First-principles data

* orthorhombic CaMgRh2C2 in Fmmm, #69: LDA (remark: doubtful: it includes the strain energy of another functional's geometry) ΔE_f 0.12 eV atom⁻¹
* tetragonal ordered Cs0.5Rb0.5HgBi in P4mm, #99: r2SCAN-L ΔE_f -0.28 eV atom⁻¹
* tetragonal RbGaO2 in I-42d, #122: PBEsol ΔE_f -1.89 eV atom⁻¹
* tetragonal CuZn2AlTe4 in I-42m, #121: rVV10 ΔE_f -0.36 eV atom⁻¹
* MgPb2S3 in Immm: PBEsol ΔE_f -0.82 eV atom⁻¹
* monoclinic ordered Cs0.5Rb0.5InBr3 in Cm, #8: MS0 ΔE_f -1.38 eV atom⁻¹
* Ca2Pt3Ag in R-3m: optB86b-vdW ΔE_f -0.78 eV atom⁻¹
* trigonal CsNa2ScP2O8 in P-3m1, #164: HSE06 ΔE_f -2.61 eV atom⁻¹
* In3GaP3Sb in Pmm2: HSE06 (remark: doubtful: it includes the strain energy of another functional's geometry) ΔE_f -0.28 eV atom⁻¹
* Mg2PtAg in P4/mmm: SCAN+rVV10 ΔE_f -0.64 eV atom⁻¹
* orthorhombic BaS3 (barium trisulfide) in Aea2, #41: r²SCAN ΔE_f -1.28 eV atom⁻¹
* orthorhombic LaMn2Ge2N in Cmmm, #65: HSE06 ΔE_f -0.51 eV atom⁻¹
* tetragonal Ba2IrZnN in P4/mmm, #123: PBEsol ΔE_f -0.44 eV atom⁻¹
* Be3Hg3S4Se2 in P3m1: vdW-DF3-opt2 ΔE_f -0.50 eV atom⁻¹
* ZrPtS2Te2 in P3m1: LDA (remark: doubtful: it includes the strain energy of another functional's geometry) ΔE_f -0.93 eV atom⁻¹
* tetragonal YV2Al4 in I4/mmm, #139: PBEsol ΔE_f -0.35 eV atom⁻¹
* W4TiC5 in Amm2: r²SCAN ΔE_f -0.19 eV atom⁻¹
* trigonal K2PbCl6 (potassium hexachloroplumbate) in P-3m1, #164: optB86b-vdW ΔE_f -1.46 eV atom⁻¹
* cubic MgTiIrGa in F-43m, #216: RPA@r2SCAN (remark: doubtful: it includes the strain energy of another functional's geometry) ΔE_f -0.59 eV atom⁻¹
* tetragonal LaZnAl2Si in I4mm, #107: MACE-MPA-0 (machine-learned potential) ΔE_f -0.46 eV atom⁻¹
* Cs3TaO2S2 in Imm2: r²SCAN ΔE_f -1.98 eV atom⁻¹
* orthorhombic Li2CaI4 in Cmmm, #65: optB88-vdW ΔE_f -1.75 eV atom⁻¹
* CdY4Zn2Al in R-3m: r²SCAN ΔE_f -0.41 eV atom⁻¹
* orthorhombic Sn2Cd3SSe4 in Imm2, #44: r²SCAN ΔE_f -0.59 eV atom⁻¹